Calculated properties

At the LCBOP (force field) level, a neutral C self-interstitial (C(i)) in graphite (C) (P63/mmc, #194) (36-atom simulation cell, with respect to the elemental phases) (remark: doubtful: it includes the strain energy of another functional's geometry) shows a defect formation energy of 24.5 eV. According to r²SCAN, the (11-20) surface plane of BAlSb2 (R3m, #160) (6.1-Å-thick slab) has a work function Φ of 4.1 eV. According to RPBE, a neutral Mg vacancy (V(Mg)) in magnesium zinc oxide (MgZnO2) (P-4m2, #115) (64-atom simulation cell, with respect to the elemental phases) (remark: doubtful: it includes the strain energy of another functional's geometry) has a defect formation energy of 8.1 eV. According to HSE06, the (11-20) surface of Al2NP (R3m) (3.5 Å film) has an ionization potential (IP) of 6.5 eV. At the LDA level, Hg substituting for Au in Li2AuCd (Fm-3m) (12.5% Hg) shows an electronic density of states near the Fermi level (within about 0.4 eV) of 0.297 states/eV per atom. Experiment gives Cd (P63/mmc) a work function of 4.13 eV. According to LDA, the (10-11) surface plane of hcp Cd (P63/mmc, #194) (14.3-Å-thick slab) (remark: doubtful: the cells may differ in a second way, such as a distortion that only some of them made, so their differences needn't come from the stated change) has a work function Φ of 4.2 eV. According to PBEsol, the (110) surface plane of nickel silicide (NiSi2) (Fm-3m, #225) (11.5-Å-thick slab) (remark: doubtful: it includes the strain energy of another functional's geometry) has a γ_surf of 1.4 J/m2. At the PBEsol level, the (100) surface plane of Ga2InP2Sb (I-4m2, #119) (8.2-Å-thick slab) shows an ionization potential (IP) of 4.7 eV.